Simulation summary

Compound & System & Functional & Shortest In-Rh distance from the solute [Å] & Bader charge of the In solute [e] & Voronoi volume of the In solute [Å³] \\
\hline
In segregated at the Σ5 (310)[001] symmetric tilt grain boundary in fcc Rh & solute at its minimum-energy site, area per solute 0.91 nm² & r²SCAN & 2.72 & 0.82 & 17.1 \\